Simulation summary

PBEsol predicts that Ta8Sb (I4/mmm) has a wavenumber of the lowest-lying optical phonon at the Brillouin zone centre (negative if imaginary) of 52.27 cm-1.
MACE-MPA-0 (machine-learned potential) predicts that YHfCoGe2 (I-4m2) has a wavenumber of the lowest-lying optical phonon at the Brillouin zone centre (negative if imaginary) of 77.70 cm-1.
CHGNet 0.3.0 (machine-learned potential) gives UFe3B2 (P6/mmm) ((0001)-plane biaxial strain: +3%) a wavenumber of the lowest-lying optical phonon at the Brillouin zone centre (negative if imaginary) of 60.91 cm-1.
PBEsol gives La5Sn4 (C2/m) a wavenumber of the lowest-lying optical phonon at the Brillouin zone centre (negative if imaginary) of 33.24 cm-1.
rVV10 gives C12H4N4S3 (Pna2_1) (remark: doubtful: the cell isn't fully relaxed) a wavenumber of the lowest-lying optical phonon at the Brillouin zone centre (negative if imaginary) of 23.59 cm-1.
SOGGA predicts that TaRuCoCu (Pmmm) has a wavenumber of the lowest-lying optical phonon at the Brillouin zone centre (negative if imaginary) of 150.8 cm-1.
PBEsol predicts that Sr2Au4AgSn3 (P-4m2) has a wavenumber of the lowest-lying optical phonon at the Brillouin zone centre (negative if imaginary) of -29.43 cm-1.
MACE-MPA-0 (machine-learned potential) gives Fe5Co6Ga (Cmmm) a wavenumber of the lowest-lying optical phonon at the Brillouin zone centre (negative if imaginary) of 123.1 cm-1.